According to DFT-HSE06, the O(i) defect in triclinic Bi3O7Ta [P-1, no. 2] (remark: further charges may be stable) has a transition level (0/2-) above Ev of 0.92 eV and a transition level (0/2-) below Ec of 2.80 eV.